C40 vanadium disilicide, (11-21) face
functional: BEEF-vdW, on RPBE's structures
adsorption energy of H by BEEF-vdW: -0.09 eV
adsorption energy of CH3 by BEEF-vdW: 0.41 eV
adsorption energy of H less that of CH3 by BEEF-vdW: -0.50 eV

Zr4Sn2CN [Pmma]
functional: HSE06 hybrid DFT
calculated band gap: 0.0 eV

RhIn$_{32}$S$_{31}$ [P1]
functional: r2SCAN meta-GGA
remark: the magnetic order is undecided
net magnetic moment: 0.0 μB/atom

maslovite (PtBiTe)
functional: r2SCAN+rVV10
volume: 25 Å³/atom

Gd3YO6 [Ia-3]
functional: HSE06 hybrid DFT
calculated band gap: 5.3 eV

KInTe2 [I4/mcm]
functional: HSE06 hybrid DFT
net magnetic moment: 0.0 μB/atom

ZnNiLa$_{2}$ [P2$_{1}$/m]
functional: r2SCAN, for its lowest face
surface energy: 0.63 J/m²
work function: 2.62 eV

tungsten aluminum boride (WAlB) [Cmcm], (010) face
functional: RPBE
adsorption energy of H by RPBE: -0.75 eV
adsorption energy of OH by RPBE: -1.591 eV
adsorption energy of H less that of OH by RPBE: 0.84 eV

TlMn$_{8}$Sr$_{8}$Na$_{7}$H$_{48}$ [Imm2], (1-10) face
functional: r2SCAN meta-GGA
remark: may be polar
surface energy: 0.4 J/m2

vanadium aluminum carbide MAX phase [P6$_{3}$/mmc]
functional: r2SCAN meta-GGA
energy of the cheapest swap of two unlike atoms: 2.26 eV

AcCs$_{3}$F$_{6}$ [P2$_{1}$/c]
functional: DD-r2SCANH with spin-orbit coupling
excess of the least direct gap over the band gap by DD-r2SCANH: 0.00 eV

Ta$_{2}$MgN$_{3}$ [P6$_{3}$/mcm]
functional: r2SCANh
calculated least direct gap: 0.24 eV
density: 11.67 g/cm³
energy above competing phases: -66 meV/atom